DFT results

ScRhCuSi2 [I-4m2] by PBEsol -> density of states within about 0.2 eV of the Fermi energy 0.637 states/eV per atom, polycrystalline shear modulus in the Voigt-Reuss-Hill approximation 55.35 GPa, Young's modulus E in the Hill approximation 148.1 GPa, elastic tensor component C11 196.6 GPa, elastic tensor component C12 101.1 GPa, elastic tensor component C13 139.4 GPa
Nb5Mo4 [P-3m1] by HSE06 -> density of states within about 0.2 eV of the Fermi energy 0.564 states/eV per atom